crystal	case	theory	remark	log10 of the uptake selectivity for W(110) over Si₃N₄ (ratio of rates) at 150 °C	log10 of the uptake selectivity for W(110) over Si₃N₄ (ratio of rates) at 250 °C
bare W(110) against amorphous Si₃N₄ having 4.3 NH₂ and 4.3 NH sites per nm²	initial uptake of Mo(CO)6 after the inhibitor iodoethane (100 Pa; a full layer wherever it stays), precursor at 10 Pa	transition-state theory on r2SCAN+rVV10 (no better than guessing on published processes)	this method missed its lab check on sticking probabilities; first steps on ideal surfaces, not a film's selectivity; one patch of a glass that a learned potential made; the slab has a lower form; this approach missed its lab check on selectivity; uptake on W(110) is rough	4.6	2.6